We ran EAM (force field) on TiCu in P4/nmm, #129 (-4.5% biaxial strain in the (001) plane, other dimensions held) and found that its frequency of the lowest Γ-point optical mode (negative values denote imaginary frequencies) is 189.9 cm⁻¹.

We ran EAM (force field) on CoPtFe2 in Pmmm, #47 and found that its frequency of the lowest Γ-point optical mode (negative values denote imaginary frequencies) is 87.00 cm⁻¹.

When silver cobalt oxide (AgCoO2) in R-3m, #166 is calculated with PET-OMat-S+D3(BJ) (machine-learned potential), the frequency of the lowest Γ-point optical mode (negative values denote imaginary frequencies) is 88.23 cm⁻¹.

When NaReS4 in I41/amd, #141 is calculated with SevenNet-0 (machine-learned potential) (remark: doubtful: it relaxed to a cell whose proportions differ from the given one's by over 8%), the frequency of the lowest Γ-point optical mode (negative values denote imaginary frequencies) is -75.02 cm⁻¹.

We ran PET-OMAD-S (machine-learned potential) on Lu3ZrTe4 in Pm-3m, #221 and found that its frequency of the lowest Γ-point optical mode (negative values denote imaginary frequencies) is -95.13 cm⁻¹.

We ran SevenNet-l3i5 (machine-learned potential) on Hf2TaTiO8 in Pmm2, #25 and found that its frequency of the lowest Γ-point optical mode (negative values denote imaginary frequencies) is -63.24 cm⁻¹.

When Mo4S2SeTe5 in P3m1, #156 is calculated with rev-vdW-DF2, the frequency of the lowest Γ-point optical mode (negative values denote imaginary frequencies) is 13.29 cm⁻¹.

When Mg3P2 in P-3m1 (+1% biaxial strain in the (0001) plane, other dimensions held) is calculated with DFT-PBEsol, the frequency of the lowest Γ-point optical mode (negative values denote imaginary frequencies) is 151.2 cm⁻¹, the direction-averaged optical dielectric constant is 9.379 and the mean long-wavelength refractive index is 3.063.

We ran DFT-PBEsol on ilmenite-type calcium tin oxide (+0.5% uniaxial strain along [0001]) and found that its frequency of the lowest Γ-point optical mode (negative values denote imaginary frequencies) is 151.1 cm⁻¹, its direction-averaged optical dielectric constant is 3.881, its mean long-wavelength refractive index is 1.970 and its double refraction (n_e − n_o) is -0.090.

We ran SevenNet-l3i5 (machine-learned potential) on ScIn2GaO6 in R3, #146 (-3.6% biaxial strain in the (0001) plane) and found that its frequency of the lowest Γ-point optical mode (negative values denote imaginary frequencies) is 133.3 cm⁻¹.

When HfSnO4 in Cmmm, #65 (-0.75% biaxial strain in the (001) plane) is calculated with DFT-PBEsol, the frequency of the lowest Γ-point optical mode (negative values denote imaginary frequencies) is 111.3 cm⁻¹ and the direction-averaged optical dielectric constant is 4.515.

We ran PET-MAD-S 1.6 (machine-learned potential) on CsTlPtCl3Br3 in R3m, #160 and found that its frequency of the lowest Γ-point optical mode (negative values denote imaginary frequencies) is 15.04 cm⁻¹.

In experiments on unstrained Rb2SiF6 (Fm-3m), the refractive index is 1.3534 (at 589 nm). When rubidium fluosilicate (Rb2SiF6) in Fm-3m, #225 (+0.5% uniaxial strain along [111]) is calculated with DFT-PBEsol, the frequency of the lowest Γ-point optical mode (negative values denote imaginary frequencies) is 65.99 cm⁻¹, the direction-averaged optical dielectric constant is 1.947, the mean long-wavelength refractive index is 1.395 and the double refraction (n_e − n_o) is 0.000.

When SnSi3 in P-4m2, #115 (+1.5% biaxial strain in the (001) plane) is calculated with DFT-PBE, the frequency of the lowest Γ-point optical mode (negative values denote imaginary frequencies) is 99.87 cm⁻¹.

When a freestanding sheet of cadmium(II) chloride (CdCl2) (+3% uniaxial strain in its plane, at right angles to a shortest lattice vector) is calculated with SevenNet-0+D3(BJ) (machine-learned potential), the frequency of the lowest Γ-point optical mode (negative values denote imaginary frequencies) is 108.6 cm⁻¹.

We ran GFN1-xTB (tight binding) on fluorite-type cobalt disilicide in Fm-3m, #225 (+4.5% shear strain between [001] and [110]) and found that its frequency of the lowest Γ-point optical mode (negative values denote imaginary frequencies) is 301.2 cm⁻¹.

When GaBP2 in P3m1 (+1.6% biaxial strain in the (0001) plane, other dimensions held) is calculated with DFT-PBEsol, the frequency of the lowest Γ-point optical mode (negative values denote imaginary frequencies) is 117.1 cm⁻¹.

When CdHgSe2 in P-4m2, #115 (+1% biaxial strain in the (001) plane) is calculated with DFT-r2SCAN (remark: doubtful: differences from other cells or methods may come from unequal k-meshes, smearings or other settings), the frequency of the lowest Γ-point optical mode (negative values denote imaginary frequencies) is 25.97 cm⁻¹.

When unstrained MgCO3 (calcite type, R-3c) is measured, the refractive index is 1.634 (geometric mean of ordinary (twice) and extraordinary indices). We ran DFT-PBE on magnesite (magnesium carbonate) in R-3c, #167 (+3.6% uniaxial strain along [11-20], other dimensions held) and found that its frequency of the lowest Γ-point optical mode (negative values denote imaginary frequencies) is 183.3 cm⁻¹, its direction-averaged optical dielectric constant is 2.731 and its mean long-wavelength refractive index is 1.653.

When KScSn2O6 in Pmm2 is calculated with MACE-MPA-0 (machine-learned potential), the frequency of the lowest Γ-point optical mode (negative values denote imaginary frequencies) is -75.48 cm⁻¹.

We ran PET-OMat-S (machine-learned potential) on a freestanding sheet of bismuth triselenide (Bi2Se3) and found that its frequency of the lowest Γ-point optical mode (negative values denote imaginary frequencies) is 37.38 cm⁻¹.

We ran DFT-PBEsol on cadmium metastannate (CdSnO3) in R32, #155 (+1.5% biaxial strain in the (0001) plane) and found that its frequency of the lowest Γ-point optical mode (negative values denote imaginary frequencies) is 76.41 cm⁻¹.

When 2H-gallium antimonide is calculated with DFT (LDA), the frequency of the lowest Γ-point optical mode (negative values denote imaginary frequencies) is 35.94 cm⁻¹.

When PtNiGeSi in Pm, #6 is calculated with PET-OMat-S (machine-learned potential), the frequency of the lowest Γ-point optical mode (negative values denote imaginary frequencies) is 70.73 cm⁻¹.